Relaxed structures from a DFT study of interstitial O at the 1/2⟨110⟩ 60° dislocation in Au (Fm-3m)

They can include metastable forms and reference structures, such as a clean host or a free molecule. Learned potentials proposed many of the starting structures, and made any amorphous part.

The defect in the dipole's cell (Au630O), relaxed in PBEsol with the first 417 atoms held:
631
Lattice="43.9403 0 -0.7218 1.2405 28.2963 0.7132 0 0 8.6613" pbc="T T T"
Au 42.462 10.467 -0.264
Au 44.093 12.923 -0.321
Au 37.706 3.279 -0.156
Au 34.266 5.583 -0.192
Au 24.117 5.735 -0.234
Au 30.933 7.942 -0.177
Au 25.957 8.037 -0.189
Au 40.888 8.031 -0.162
Au 37.557 10.347 -0.157
Au 39.202 12.779 -0.186
Au 40.848 15.215 -0.201
Au 42.473 17.647 -0.219
Au 41.219 1.049 -0.068
Au 39.33 5.637 -0.109
Au 35.922 7.942 -0.146
Au 32.637 10.303 -0.128
Au 27.719 10.375 -0.126
Au 42.842 3.41 -0.025
Au 3.418 10.666 0.269
Au 1.867 8.208 0.388
Au 1.799 15.387 0.369
Au 40.818 26.998 0.543
Au 42.774 22.468 0.58
Au 0.494 5.775 0.713
Au 44.384 24.811 0.692
Au 2.457 1.239 0.805
Au 4.097 3.591 0.917
Au 7.662 1.351 1.085
Au 18.012 1.334 1.193
Au 12.848 1.4 1.218
Au 35.143 3.259 1.212
Au 19.751 3.582 1.217
Au 31.735 5.588 1.218
Au 21.545 5.822 1.233
Au 5.761 5.899 1.224
Au 43.357 8.107 1.224
Au 40.011 10.398 1.245
Au 41.647 12.837 1.196
Au 43.294 15.285 1.17
Au 38.634 0.983 1.28
Au 9.334 3.659 1.262
Au 14.542 3.7 1.284
Au 36.798 5.597 1.295
Au 16.305 5.97 1.303
Au 33.429 7.931 1.283
Au 28.44 7.978 1.257
Au 38.409 7.977 1.301
Au 23.492 8.119 1.263
Au 18.646 8.322 1.307
Au 30.175 10.324 1.317
Au 35.1 10.313 1.308
Au 25.274 10.454 1.323
Au 36.76 12.731 1.304
Au 38.409 15.168 1.304
Au 40.026 17.601 1.315
Au 41.597 20.023 1.274
Au 43.805 1.14 1.448
Au 40.27 3.332 1.357
Au 41.872 5.698 1.374
Au 11.007 5.981 1.366
Au 9.122 8.33 1.445
Au 13.89 8.419 1.369
Au 20.42 10.669 1.357
Au 15.572 10.831 1.417
Au 22.11 13.006 1.426
Au 10.721 10.801 1.496
Au 12.356 13.234 1.533
Au 17.24 13.196 1.471
Au 18.917 15.545 1.533
Au 4.005 22.616 1.545
Au 2.067 27.171 1.468
Au 5.866 10.718 1.619
Au 7.485 13.149 1.627
Au 9.132 15.587 1.625
Au 14.023 15.634 1.564
Au 10.79 18.008 1.618
Au 15.715 18.008 1.606
Au 7.477 20.34 1.625
Au 12.456 20.394 1.639
Au 9.081 22.722 1.625
Au 5.604 24.982 1.56
Au 7.237 27.334 1.633
Au 4.296 8.295 1.67
Au 4.246 15.476 1.737
Au 5.88 17.917 1.686
Au 2.531 20.204 1.712
Au 14.144 22.739 1.703
Au 10.732 25.063 1.705
Au 0.971 10.565 1.813
Au 2.598 13.026 1.765
Au 0.98 17.745 1.847
Au 15.841 25.058 1.786
Au 12.407 27.382 1.825
Au 17.54 27.356 1.858
Au 41.772 24.726 1.986
Au 43.414 27.073 2.108
Au 1.488 3.501 2.22
Au 3.093 5.848 2.314
Au 5.052 1.319 2.366
Au 10.262 1.38 2.627
Au 6.723 3.623 2.591
Au 42.462 10.467 2.623
Au 44.093 12.923 2.566
Au 44.024 20.101 2.555
Au 15.429 1.388 2.66
Au 37.706 3.279 2.731
Au 11.938 3.695 2.737
Au 17.148 3.66 2.698
Au 34.266 5.583 2.695
Au 24.117 5.735 2.653
Au 18.942 5.908 2.709
Au 30.933 7.942 2.711
Au 35.922 7.942 2.741
Au 25.957 8.037 2.698
Au 40.888 8.031 2.725
Au 21.054 8.219 2.725
Au 37.557 10.347 2.73
Au 39.202 12.779 2.701
Au 40.848 15.215 2.687
Au 42.473 17.647 2.668
Au 41.219 1.049 2.819
Au 39.33 5.637 2.779
Au 8.383 5.939 2.796
Au 13.651 5.997 2.784
Au 11.514 8.386 2.846
Au 16.263 8.397 2.781
Au 32.637 10.303 2.759
Au 27.719 10.375 2.761
Au 22.843 10.556 2.78
Au 17.998 10.77 2.828
Au 42.842 3.41 2.863
Au 13.146 10.839 2.897
Au 19.678 13.114 2.891
Au 14.798 13.238 2.943
Au 1.439 22.538 2.922
Au 3.031 24.902 2.941
Au 6.713 8.3 2.967
Au 8.297 10.752 2.992
Au 9.92 13.196 3.019
Au 11.576 15.624 3.033
Au 16.472 15.608 2.99
Au 6.548 22.679 3.028
Au 4.653 27.264 2.984
Au 5.044 13.1 3.134
Au 6.69 15.538 3.118
Au 8.333 17.971 3.086
Au 13.252 18.023 3.052
Au 4.998 20.283 3.091
Au 9.963 20.378 3.069
Au 14.952 20.387 3.098
Au 11.613 22.74 3.112
Au 8.168 25.039 3.072
Au 3.418 10.666 3.156
Au 3.428 17.845 3.199
Au 16.676 22.719 3.165
Au 13.289 25.069 3.204
Au 9.827 27.364 3.191
Au 1.867 8.208 3.275
Au 1.799 15.387 3.256
Au 14.975 27.384 3.3
Au 40.818 26.998 3.43
Au 42.774 22.468 3.467
Au 0.494 5.775 3.6
Au 44.384 24.811 3.579
Au 2.457 1.239 3.692
Au 4.097 3.591 3.804
Au 7.662 1.351 3.972
Au 18.012 1.334 4.08
Au 12.848 1.4 4.105
Au 35.143 3.259 4.099
Au 19.751 3.582 4.104
Au 9.334 3.659 4.149
Au 31.735 5.588 4.105
Au 21.545 5.822 4.12
Au 5.761 5.899 4.111
Au 28.44 7.978 4.144
Au 43.357 8.107 4.111
Au 40.011 10.398 4.132
Au 41.647 12.837 4.083
Au 43.294 15.285 4.057
Au 38.634 0.983 4.167
Au 40.27 3.332 4.244
Au 14.542 3.7 4.171
Au 36.798 5.597 4.182
Au 16.305 5.97 4.191
Au 33.429 7.931 4.17
Au 38.409 7.977 4.188
Au 23.492 8.119 4.15
Au 18.646 8.322 4.194
Au 30.175 10.324 4.204
Au 35.1 10.313 4.195
Au 25.274 10.454 4.21
Au 20.42 10.669 4.245
Au 36.76 12.731 4.191
Au 38.409 15.168 4.191
Au 40.026 17.601 4.202
Au 41.597 20.023 4.161
Au 43.805 1.14 4.335
Au 41.872 5.698 4.261
Au 11.007 5.981 4.253
Au 9.122 8.33 4.332
Au 13.89 8.419 4.257
Au 15.572 10.831 4.304
Au 22.11 13.006 4.313
Au 10.721 10.801 4.383
Au 12.356 13.234 4.42
Au 17.24 13.196 4.358
Au 18.917 15.545 4.42
Au 4.005 22.616 4.433
Au 5.604 24.982 4.447
Au 2.067 27.171 4.355
Au 5.866 10.718 4.506
Au 7.485 13.149 4.514
Au 9.132 15.587 4.512
Au 14.023 15.634 4.451
Au 10.79 18.008 4.505
Au 15.715 18.008 4.493
Au 7.477 20.34 4.512
Au 12.456 20.394 4.526
Au 9.081 22.722 4.512
Au 7.237 27.334 4.52
Au 4.296 8.295 4.557
Au 4.246 15.476 4.624
Au 5.88 17.917 4.573
Au 2.531 20.204 4.599
Au 14.144 22.739 4.59
Au 10.732 25.063 4.592
Au 0.971 10.565 4.7
Au 2.598 13.026 4.652
Au 0.98 17.745 4.734
Au 15.841 25.058 4.673
Au 12.407 27.382 4.712
Au 17.54 27.356 4.746
Au 41.772 24.726 4.873
Au 43.414 27.073 4.996
Au 1.488 3.501 5.107
Au 3.093 5.848 5.201
Au 5.052 1.319 5.253
Au 44.024 20.101 5.442
Au 10.262 1.38 5.514
Au 15.429 1.388 5.547
Au 6.723 3.623 5.478
Au 24.117 5.735 5.54
Au 42.462 10.467 5.51
Au 44.093 12.923 5.453
Au 37.706 3.279 5.618
Au 11.938 3.695 5.624
Au 17.148 3.66 5.586
Au 34.266 5.583 5.582
Au 18.942 5.908 5.596
Au 30.933 7.942 5.598
Au 35.922 7.942 5.628
Au 25.957 8.037 5.586
Au 40.888 8.031 5.612
Au 21.054 8.219 5.612
Au 32.637 10.303 5.647
Au 37.557 10.347 5.617
Au 27.719 10.375 5.648
Au 39.202 12.779 5.588
Au 40.848 15.215 5.574
Au 42.473 17.647 5.555
Au 41.219 1.049 5.706
Au 39.33 5.637 5.666
Au 8.383 5.94 5.683
Au 13.651 5.997 5.671
Au 11.514 8.386 5.733
Au 16.263 8.397 5.668
Au 22.843 10.556 5.667
Au 17.998 10.77 5.715
Au 42.842 3.41 5.75
Au 13.145 10.839 5.784
Au 19.678 13.114 5.778
Au 14.798 13.238 5.83
Au 1.439 22.538 5.809
Au 3.031 24.902 5.828
Au 6.713 8.3 5.855
Au 8.297 10.752 5.879
Au 9.92 13.196 5.906
Au 11.576 15.624 5.92
Au 16.472 15.608 5.877
Au 13.252 18.023 5.939
Au 6.548 22.679 5.916
Au 4.653 27.264 5.871
Au 3.418 10.666 6.043
Au 5.044 13.1 6.021
Au 6.69 15.538 6.005
Au 8.333 17.971 5.973
Au 4.998 20.283 5.978
Au 9.963 20.378 5.956
Au 14.952 20.387 5.985
Au 11.613 22.74 5.999
Au 8.168 25.039 5.959
Au 1.799 15.387 6.143
Au 3.428 17.845 6.086
Au 16.676 22.719 6.052
Au 13.289 25.069 6.091
Au 9.827 27.364 6.078
Au 1.867 8.208 6.162
Au 14.975 27.384 6.187
Au 40.818 26.998 6.317
Au 42.774 22.468 6.354
Au 0.494 5.775 6.487
Au 44.384 24.811 6.466
Au 2.457 1.239 6.579
Au 4.097 3.591 6.692
Au 7.662 1.351 6.859
Au 43.294 15.285 6.944
Au 18.012 1.334 6.968
Au 12.848 1.4 6.992
Au 35.143 3.259 6.987
Au 19.751 3.582 6.991
Au 9.334 3.659 7.037
Au 31.735 5.588 6.992
Au 21.545 5.822 7.007
Au 5.761 5.899 6.998
Au 28.44 7.978 7.031
Au 23.492 8.119 7.038
Au 43.357 8.107 6.999
Au 40.011 10.398 7.019
Au 41.647 12.837 6.971
Au 41.597 20.023 7.048
Au 38.634 0.983 7.053
Au 40.27 3.332 7.131
Au 14.542 3.7 7.058
Au 36.798 5.597 7.069
Au 41.872 5.698 7.149
Au 11.007 5.981 7.14
Au 16.305 5.97 7.078
Au 33.429 7.931 7.057
Au 38.409 7.977 7.075
Au 18.646 8.322 7.081
Au 13.89 8.419 7.144
Au 30.175 10.324 7.091
Au 35.1 10.313 7.083
Au 25.274 10.454 7.098
Au 20.42 10.669 7.131
Au 36.76 12.731 7.079
Au 38.409 15.168 7.079
Au 40.026 17.601 7.09
Au 43.805 1.14 7.223
Au 9.122 8.33 7.219
Au 15.572 10.831 7.191
Au 22.11 13.006 7.2
Au 17.24 13.196 7.245
Au 2.067 27.171 7.242
Au 10.721 10.801 7.27
Au 12.356 13.234 7.307
Au 18.917 15.545 7.307
Au 14.023 15.634 7.338
Au 4.005 22.616 7.32
Au 5.604 24.982 7.334
Au 4.296 8.295 7.444
Au 5.866 10.718 7.393
Au 7.485 13.149 7.402
Au 9.132 15.587 7.399
Au 10.79 18.008 7.392
Au 15.715 18.008 7.38
Au 7.477 20.34 7.399
Au 12.456 20.394 7.413
Au 9.081 22.722 7.399
Au 7.237 27.334 7.407
Au 2.598 13.026 7.539
Au 4.246 15.476 7.511
Au 5.88 17.917 7.461
Au 2.531 20.204 7.486
Au 14.144 22.739 7.477
Au 10.732 25.063 7.479
Au 0.971 10.565 7.586
Au 0.98 17.745 7.621
Au 15.841 25.058 7.56
Au 12.407 27.382 7.599
Au 17.54 27.356 7.633
Au 41.772 24.726 7.76
Au 43.414 27.073 7.883
Au 1.488 3.502 7.994
Au 5.052 1.319 8.14
Au 3.093 5.848 8.088
Au 44.024 20.101 8.33
Au 10.262 1.38 8.401
Au 15.429 1.388 8.434
Au 6.723 3.623 8.365
Au 11.938 3.695 8.511
Au 17.148 3.66 8.472
Au 18.942 5.908 8.483
Au 21.054 8.219 8.499
Au 8.383 5.939 8.569
Au 13.651 5.997 8.558
Au 11.514 8.386 8.62
Au 16.263 8.397 8.555
Au 22.843 10.556 8.554
Au 17.998 10.77 8.602
Au 6.713 8.3 8.741
Au 13.146 10.839 8.671
Au 19.678 13.114 8.665
Au 14.798 13.238 8.717
Au 1.439 22.538 8.695
Au 3.031 24.902 8.715
Au 8.297 10.752 8.766
Au 9.92 13.196 8.793
Au 11.576 15.624 8.807
Au 16.472 15.608 8.764
Au 13.252 18.023 8.826
Au 9.963 20.378 8.843
Au 6.548 22.679 8.802
Au 8.168 25.039 8.846
Au 4.653 27.264 8.757
Au 5.044 13.1 8.908
Au 6.69 15.538 8.892
Au 8.333 17.971 8.86
Au 4.998 20.283 8.865
Au 14.952 20.387 8.872
Au 11.613 22.74 8.886
Au 16.676 22.719 8.939
Au 3.428 17.845 8.973
Au 13.289 25.069 8.977
Au 9.827 27.364 8.965
Au 14.975 27.384 9.074
Au 30.886 0.936 -0.341
Au 25.768 1.04 -0.343
Au 36.047 0.966 -0.255
Au 20.601 1.254 -0.288
Au 27.483 3.313 -0.289
Au 32.581 3.256 -0.267
Au 22.345 3.486 -0.264
Au 29.203 5.613 -0.235
Au 29.423 12.718 -0.069
Au 34.32 12.699 -0.107
Au 35.975 15.122 -0.092
Au 37.595 17.56 -0.062
Au 24.539 12.887 -0.038
Au 31.102 15.073 -0.022
Au 26.212 15.213 0.029
Au 32.75 17.482 0.021
Au 39.177 20.004 -0.036
Au 21.352 15.45 0.071
Au 27.882 17.53 0.091
Au 23.039 17.786 0.137
Au 29.574 19.841 0.139
Au 34.358 19.935 0.084
Au 24.798 20.125 0.193
Au 19.902 20.301 0.225
Au 32.493 22.317 0.18
Au 26.834 22.415 0.201
Au 37.55 22.374 0.161
Au 28.734 24.613 0.198
Au 33.997 24.67 0.241
Au 21.708 22.617 0.278
Au 23.513 24.883 0.309
Au 30.437 26.907 0.307
Au 35.626 26.965 0.345
Au 25.281 27.095 0.325
Au 39.171 24.699 0.354
Au 20.11 27.304 0.396
Au 33.446 0.939 1.126
Au 28.327 0.958 1.092
Au 23.187 1.147 1.118
Au 30.029 3.267 1.155
Au 24.922 3.391 1.154
Au 26.666 5.666 1.204
Au 31.875 12.686 1.359
Au 26.975 12.787 1.39
Au 28.653 15.112 1.449
Au 33.541 15.088 1.391
Au 35.171 17.519 1.43
Au 23.781 15.337 1.493
Au 30.325 17.444 1.503
Au 36.764 19.972 1.486
Au 25.461 17.673 1.558
Au 20.609 17.886 1.594
Au 31.961 19.88 1.55
Au 27.2 20.013 1.611
Au 29.362 22.291 1.609
Au 34.995 22.347 1.577
Au 22.364 20.224 1.656
Au 17.43 20.355 1.664
Au 40.137 22.411 1.722
Au 24.257 22.531 1.697
Au 19.192 22.682 1.726
Au 31.298 24.527 1.668
Au 26.123 24.749 1.704
Au 36.587 24.682 1.707
Au 27.871 26.966 1.746
Au 20.937 24.972 1.778
Au 32.987 26.901 1.751
Au 22.689 27.217 1.806
Au 38.221 26.98 1.859
Au 30.882 0.936 2.538
Au 25.762 1.054 2.533
Au 36.046 0.964 2.626
Au 20.601 1.253 2.6
Au 27.481 3.32 2.59
Au 32.581 3.256 2.614
Au 22.346 3.486 2.625
Au 29.203 5.616 2.649
Au 29.423 12.716 2.821
Au 34.32 12.697 2.781
Au 24.539 12.889 2.849
Au 35.975 15.122 2.796
Au 37.595 17.559 2.825
Au 31.103 15.066 2.869
Au 26.21 15.217 2.915
Au 32.75 17.478 2.915
Au 39.177 20.004 2.853
Au 21.352 15.45 2.957
Au 27.881 17.534 2.972
Au 23.04 17.787 3.022
Au 18.166 17.958 3.045
Au 29.578 19.842 3.014
Au 34.355 19.934 2.971
Au 32.467 22.305 2.989
Au 37.55 22.373 3.042
Au 24.799 20.126 3.083
Au 19.9 20.3 3.105
Au 26.842 22.416 3.109
Au 28.735 24.602 3.144
Au 33.988 24.656 3.117
Au 21.701 22.617 3.157
Au 39.171 24.699 3.242
Au 23.515 24.884 3.185
Au 18.388 25.028 3.236
Au 30.429 26.909 3.179
Au 35.62 26.959 3.223
Au 25.283 27.098 3.205
Au 20.109 27.304 3.286
Au 28.335 0.992 3.973
Au 33.473 0.957 4.009
Au 23.194 1.144 4.006
Au 30.033 3.281 4.039
Au 24.923 3.393 4.045
Au 26.668 5.664 4.092
Au 31.875 12.686 4.25
Au 26.976 12.789 4.277
Au 28.653 15.124 4.338
Au 33.543 15.089 4.28
Au 35.172 17.522 4.317
Au 30.062 22.265 4.293
Au 23.78 15.331 4.379
Au 30.324 17.461 4.39
Au 25.459 17.657 4.442
Au 31.96 19.902 4.44
Au 36.76 19.975 4.374
Au 20.606 17.883 4.48
Au 27.209 19.996 4.491
Au 22.346 20.215 4.539
Au 17.431 20.354 4.55
Au 35.002 22.347 4.464
Au 40.135 22.41 4.606
Au 24.187 22.522 4.552
Au 19.188 22.68 4.614
Au 31.408 24.666 4.562
Au 36.587 24.682 4.591
Au 26.122 24.758 4.59
Au 27.859 27.032 4.605
Au 33.048 26.955 4.635
Au 20.948 24.968 4.665
Au 38.225 26.98 4.745
Au 22.694 27.214 4.693
Au 30.91 0.972 5.428
Au 25.77 1.051 5.429
Au 36.056 0.968 5.515
Au 20.603 1.253 5.487
Au 27.485 3.32 5.484
Au 32.59 3.267 5.504
Au 22.348 3.485 5.511
Au 29.203 5.616 5.539
Au 29.424 12.719 5.707
Au 34.321 12.698 5.668
Au 24.541 12.89 5.736
Au 35.976 15.124 5.683
Au 37.595 17.56 5.713
Au 39.176 20.002 5.739
Au 31.102 15.08 5.755
Au 26.215 15.22 5.802
Au 21.351 15.448 5.844
Au 32.749 17.493 5.799
Au 27.884 17.554 5.863
Au 23.035 17.777 5.91
Au 18.165 17.958 5.933
Au 29.585 19.885 5.911
Au 34.352 19.942 5.857
Au 32.46 22.34 5.91
Au 37.561 22.374 5.932
Au 24.771 20.08 5.966
Au 19.897 20.298 5.996
Au 26.54 22.341 5.988
Au 21.7 22.613 6.05
O 28.672 22.676 5.971
Au 34.012 24.67 6.008
Au 28.773 24.833 6.004
Au 39.17 24.7 6.129
Au 23.521 24.876 6.076
Au 18.392 25.028 6.121
Au 30.485 26.999 6.07
Au 35.642 26.969 6.114
Au 25.287 27.095 6.096
Au 20.112 27.303 6.172
Au 28.339 0.98 6.873
Au 33.474 0.961 6.903
Au 23.193 1.143 6.892
Au 30.036 3.276 6.932
Au 24.924 3.389 6.933
Au 26.667 5.663 6.98
Au 31.875 12.69 7.134
Au 26.977 12.788 7.163
Au 28.653 15.125 7.221
Au 33.542 15.093 7.163
Au 35.172 17.523 7.204
Au 23.78 15.329 7.267
Au 30.323 17.467 7.274
Au 25.459 17.651 7.336
Au 31.964 19.907 7.331
Au 36.761 19.975 7.26
Au 35.008 22.347 7.343
Au 20.607 17.884 7.369
Au 27.204 19.989 7.389
Au 22.35 20.217 7.433
Au 17.432 20.355 7.439
Au 31.424 24.679 7.449
Au 40.135 22.411 7.497
Au 24.201 22.528 7.5
Au 19.189 22.681 7.501
Au 36.587 24.684 7.483
Au 26.12 24.757 7.475
Au 27.863 27.016 7.541
Au 33.057 26.963 7.528
Au 30.095 22.272 7.585
Au 20.948 24.968 7.551
Au 38.224 26.981 7.635
Au 22.693 27.214 7.579
Au 18.166 17.958 8.82
Au 18.388 25.028 9.007
